Computed values

Al3Mn2V (space group P4/mmm)
functional: DFT (r2SCAN)
formation energy per atom: -0.31 eV atom⁻¹

IrNb3Pt2 (space group P4/mmm)
functional: OFR2
formation energy per atom: -0.65 eV atom⁻¹

HfN3TiZr (space group P-6m2)
functional: PET-MAD-S 1.6 (machine-learned potential)
formation energy per atom: -1.90 eV atom⁻¹

ordered BaZr0.5Ti0.5O3 (space group Fm-3m)
functional: DFT-PBEsol
formation energy per atom: -3.30 eV atom⁻¹

ScGa2Al3 (space group P-4m2)
functional: TM
formation energy per atom: -0.22 eV atom⁻¹

Zr3Si3N8 (space group R-3m)
functional: vdW-DF3-opt2
formation energy per atom: -1.15 eV atom⁻¹

Al2AsGaP2 (space group Imm2)
functional: mBEEF
formation energy per atom: -0.64 eV atom⁻¹

Li6AsP (space group P-6m2)
functional: PET-OMat-S (machine-learned potential)
formation energy per atom: -0.72 eV atom⁻¹

RbCsMgBr4 (space group I4mm)
functional: vdW-DF2
formation energy per atom: -2.10 eV atom⁻¹

ordered In0.2Ga0.8As0.8Sb0.2 (space group Imm2)
functional: DFT (LDA)
formation energy per atom: -0.24 eV atom⁻¹

Ta6SeS (space group Pm-3)
functional: SevenNet-l3i5 (machine-learned potential)
formation energy per atom: -0.02 eV atom⁻¹

Cd3SeTe2 (space group Imm2)
functional: DFT-PBEsol
formation energy per atom: -0.44 eV atom⁻¹

K2O7SrTa2 (space group I4/mmm)
functional: hybrid DFT (HSE06)
remark: doubtful: it includes the strain energy of another functional's geometry
formation energy per atom: -2.86 eV atom⁻¹

C2NbV2 (space group R-3m)
functional: r2SCAN-L
formation energy per atom: -0.58 eV atom⁻¹

Hg3Zn3Se4Te2 (space group Cm)
functional: DFT (r2SCAN)
formation energy per atom: -0.45 eV atom⁻¹

In2O6SnSr (space group R3)
functional: DFT-PBEsol
formation energy per atom: -1.92 eV atom⁻¹